Within DFT-HSE06, CuGe2O5 (space group Pnma) is found to have a mean atomic volume of 15.1 Å3/atom.
Within DFT-HSE06, Na2MgNb4O8 (space group P2/m) is found to have a mean atomic volume of 10.9 Å3/atom.